Calculated properties

| Compound | Space group | Case | Method | Remark | Highest phonon wavenumber at q = 0 (without LO–TO splitting) [1/cm] |
|---|---|---|---|---|---|
| HfZrSnS6 | R3 | at 2 GPa | rVV10 | without LO-TO splitting | 327 |
| Ta2Cu | Fmmm | - | vdW-DF3-opt1 | without LO-TO splitting | 210 |
| LaMgPd2Zn | I-4m2 | - | PET-MAD-S 1.6 (machine-learned potential) | without LO-TO splitting | 260 |
| FrAgCu2Se2 | C2/m | -2% equibiaxial strain in (010) | r2SCAN+D3(BJ) | without LO-TO splitting | 331 |